{"compound": "C4H6O2N2", "space_group": "Pc", "method": "r2SCAN+rVV10", "distance to the next valence band [eV]": 0.02}
{"compound": "K3NdSm2Te6", "space_group": "C2/m", "method": "r2SCAN+rVV10", "distance to the next valence band [eV]": 0.00}
{"compound": "ammonium fluoride (NH4F)", "space_group": "P-43m", "method": "r2SCAN+rVV10", "distance to the next valence band [eV]": 0.00}
{"compound": "CuScSnTe3", "space_group": "Cmcm", "method": "r2SCAN+rVV10", "distance to the next valence band [eV]": 0.16}
{"compound": "C5H4O2S3", "space_group": "P21/c", "method": "r2SCAN+rVV10", "distance to the next valence band [eV]": 0.00}
{"compound": "Sr4Rh2ZrO9", "space_group": "P321", "method": "r2SCAN meta-GGA", "distance to the next valence band [eV]": 0.00}
{"compound": "KTa3O6(TeO3)2", "space_group": "Pbcm", "method": "r2SCAN meta-GGA", "distance to the next valence band [eV]": 0.00}
{"compound": "PaON", "space_group": "F-43m", "method": "r2SCAN meta-GGA", "distance to the next valence band [eV]": 1.00}